Computed values

## oxygen vacancy (V_O) in low-density amorphous InGaZnO4 (ρ = 5.53 g/cm³), 168-atom cell, configuration 6
DD-PBE0 + transition-state theory with r²SCAN prefactors results
remark: a learned potential made the glass; not checked against measurements
log10 of the defect diffusivity in cm²/s, charge +2, 100 °C: -20.2
log10 of the defect diffusivity in cm²/s, charge +2, 200 °C: -16.4
log10 of the defect diffusivity in cm²/s, charge +2, 300 °C: -13.8
log10 of the defect diffusivity in cm²/s, charge +2, 400 °C: -12.0

## H interstitial in amorphous In-Ga-O (In:Ga = 3:1), sample-averaged
r²SCAN + transition-state theory results
remark: a learned potential made the glass; the activation energy is too high, to judge by measurements
log10 D_eff [cm²/s] (T = 100 °C, E_F = CBM, trapping at q = -1): -18.3
log10 D_eff [cm²/s] (T = 200 °C, E_F = CBM, trapping at q = -1): -14.8
log10 D_eff [cm²/s] (T = 300 °C, E_F = CBM, trapping at q = -1): -12.5
log10 D_eff [cm²/s] (T = 400 °C, E_F = CBM, trapping at q = -1): -10.9

## interstitial H in amorphous In-Zn oxide (In:Zn = 1:1), 162-atom sample no. 5
DD-PBE0 + transition-state theory with r²SCAN prefactors results
remark: a learned potential made the glass; the activation energy is too high, to judge by measurements
log10 of the defect diffusivity in cm²/s, charge +1, 100 °C: -19.0
log10 of the defect diffusivity in cm²/s, charge +1, 200 °C: -15.1
log10 of the defect diffusivity in cm²/s, charge +1, 300 °C: -12.6
log10 of the defect diffusivity in cm²/s, charge +1, 400 °C: -10.9

## H interstitial in amorphous In-Ga-O (In:Ga = 1:2), sample-averaged
DD-PBE0 + transition-state theory with r²SCAN prefactors results
remark: a learned potential made the glass; the activation energy is too high, to judge by measurements
log10 of the defect diffusivity in cm²/s, charge +1, 100 °C: -19.8
log10 of the defect diffusivity in cm²/s, charge +1, 200 °C: -15.9
log10 of the defect diffusivity in cm²/s, charge +1, 300 °C: -13.3
log10 of the defect diffusivity in cm²/s, charge +1, 400 °C: -11.5

## an O vacancy in amorphous In-Ga-Zn oxide (In:Ga:Zn = 1:1:2), 162-atom sample no. 8
HSE06 (relaxed in HSE06) + transition-state theory with r²SCAN prefactors results
remark: a learned potential made the glass; not checked against measurements; corrected for the glass's own relaxation
log10 of the defect diffusivity in cm²/s, charge +2, 100 °C: -15.7
log10 of the defect diffusivity in cm²/s, charge +2, 200 °C: -12.8
log10 of the defect diffusivity in cm²/s, charge +2, 300 °C: -11.0
log10 of the defect diffusivity in cm²/s, charge +2, 400 °C: -9.7

## oxygen vacancy (V_O) in amorphous indium gallium zinc oxide with In:Ga:Zn = 1:4:1, 174-atom cell, configuration 5
DD-PBE0 + transition-state theory with r²SCAN prefactors results
remark: a learned potential made the glass; not checked against measurements; the highest saddle's energy is only estimated
log10 of the defect diffusivity in cm²/s, charge +2, 100 °C: -22.4
log10 of the defect diffusivity in cm²/s, charge +2, 200 °C: -17.7
log10 of the defect diffusivity in cm²/s, charge +2, 300 °C: -14.7
log10 of the defect diffusivity in cm²/s, charge +2, 400 °C: -12.7

## O vacancy in amorphous Ga–Zn–O with a cation ratio Ga:Zn of 5:1, 174-atom cell, configuration 1
DD-PBE0 + transition-state theory with r²SCAN prefactors results
remark: a learned potential made the glass; not checked against measurements; corrected for the glass's own relaxation; a lower path may be missing
log10 of the defect diffusivity in cm²/s, charge +2, 100 °C: -28.5
log10 of the defect diffusivity in cm²/s, charge +2, 200 °C: -22.9
log10 of the defect diffusivity in cm²/s, charge +2, 300 °C: -19.2
log10 of the defect diffusivity in cm²/s, charge +2, 400 °C: -16.6

## H interstitial in amorphous In-Ga-Zn-O (In:Ga:Zn = 3:1:2), 168-atom cell, configuration 5
HSE06 + transition-state theory with r²SCAN prefactors results
remark: a learned potential made the glass; the activation energy is too high, to judge by measurements; the highest saddle's energy is only estimated
log10 of the defect diffusivity in cm²/s, charge +1, 100 °C: -16.9
log10 of the defect diffusivity in cm²/s, charge +1, 200 °C: -13.6
log10 of the defect diffusivity in cm²/s, charge +1, 300 °C: -11.5
log10 of the defect diffusivity in cm²/s, charge +1, 400 °C: -10.0

## H interstitial in amorphous In-Ga-O (In:Ga = 2:1), 180-atom cell, configuration 5
r²SCAN + transition-state theory results
remark: a learned potential made the glass; the activation energy is too high, to judge by measurements
log10 of the defect diffusivity in cm²/s, charge +1, 100 °C: -18.8
log10 of the defect diffusivity in cm²/s, charge +1, 200 °C: -15.1
log10 of the defect diffusivity in cm²/s, charge +1, 300 °C: -12.7
log10 of the defect diffusivity in cm²/s, charge +1, 400 °C: -11.0

## an O vacancy in amorphous Ga-Zn oxide (Ga:Zn = 2:1), 168-atom sample no. 7
HISS + transition-state theory with r²SCAN prefactors results
remark: a learned potential made the glass; not checked against measurements; the highest saddle's energy is only estimated; corrected for the glass's own relaxation
log10 D_eff [cm²/s] (T = 100 °C, E_F = CBM, trapping at q = 0): -37.1
log10 D_eff [cm²/s] (T = 200 °C, E_F = CBM, trapping at q = 0): -29.6
log10 D_eff [cm²/s] (T = 300 °C, E_F = CBM, trapping at q = 0): -24.6
log10 D_eff [cm²/s] (T = 400 °C, E_F = CBM, trapping at q = 0): -21.2

## oxygen vacancy (V_O) in amorphous indium gallium zinc oxide with In:Ga:Zn = 2:1:2, 161-atom cell, configuration 1
HSE06 (relaxed in HSE06) + transition-state theory with r²SCAN prefactors results
remark: a learned potential made the glass; not checked against measurements; corrected for the glass's own relaxation
log10 of the defect diffusivity in cm²/s, charge +2, 100 °C: -18.5
log10 of the defect diffusivity in cm²/s, charge +2, 200 °C: -15.1
log10 of the defect diffusivity in cm²/s, charge +2, 300 °C: -12.9
log10 of the defect diffusivity in cm²/s, charge +2, 400 °C: -11.3

## H interstitial in amorphous In-Ga-Zn-O (In:Ga:Zn = 2:1:3), 162-atom cell, configuration 4
HSE06 (relaxed in HSE06) + transition-state theory with r²SCAN prefactors results
remark: a learned potential made the glass; the activation energy is too high, to judge by measurements
log10 of the defect diffusivity in cm²/s, charge +1, 100 °C: -18.0
log10 of the defect diffusivity in cm²/s, charge +1, 200 °C: -14.5
log10 of the defect diffusivity in cm²/s, charge +1, 300 °C: -12.2
log10 of the defect diffusivity in cm²/s, charge +1, 400 °C: -10.6

## oxygen vacancy (V_O) in amorphous indium gallium zinc oxide with In:Ga:Zn = 3:1:1, sample-averaged
HSE06 + transition-state theory with r²SCAN prefactors results
remark: a learned potential made the glass; not checked against measurements
log10 of the defect diffusivity in cm²/s, charge +2, 100 °C: -19.3
log10 of the defect diffusivity in cm²/s, charge +2, 200 °C: -15.5
log10 of the defect diffusivity in cm²/s, charge +2, 300 °C: -13.0
log10 of the defect diffusivity in cm²/s, charge +2, 400 °C: -11.3

## oxygen vacancy (V_O) in amorphous indium gallium zinc oxide with In:Ga:Zn = 2:1:1, 171-atom cell, configuration 5
r²SCAN + transition-state theory results
remark: a learned potential made the glass; not checked against measurements
log10 D_eff [cm²/s] (T = 100 °C, E_F = CBM, trapping at q = 0): -21.5
log10 D_eff [cm²/s] (T = 200 °C, E_F = CBM, trapping at q = 0): -17.4
log10 D_eff [cm²/s] (T = 300 °C, E_F = CBM, trapping at q = 0): -14.7
log10 D_eff [cm²/s] (T = 400 °C, E_F = CBM, trapping at q = 0): -12.8

## an O vacancy in amorphous In-Ga oxide (In:Ga = 1:5), 180-atom sample no. 2
HSE06 (relaxed in HSE06) + transition-state theory with r²SCAN prefactors results
remark: a learned potential made the glass; not checked against measurements
log10 D_eff [cm²/s] (T = 100 °C, E_F = CBM, trapping at q = 0): -25.2
log10 D_eff [cm²/s] (T = 200 °C, E_F = CBM, trapping at q = 0): -20.1
log10 D_eff [cm²/s] (T = 300 °C, E_F = CBM, trapping at q = 0): -16.8
log10 D_eff [cm²/s] (T = 400 °C, E_F = CBM, trapping at q = 0): -14.5

## an O vacancy in amorphous In-Ga-Zn oxide (In:Ga:Zn = 10:1:1), mean over samples
DD-PBE0 + transition-state theory with r²SCAN prefactors results
remark: a learned potential made the glass; not checked against measurements
log10 D_eff [cm²/s] (T = 100 °C, E_F = CBM, trapping at q = 0): -18.9
log10 D_eff [cm²/s] (T = 200 °C, E_F = CBM, trapping at q = 0): -15.3
log10 D_eff [cm²/s] (T = 300 °C, E_F = CBM, trapping at q = 0): -13.0
log10 D_eff [cm²/s] (T = 400 °C, E_F = CBM, trapping at q = 0): -11.3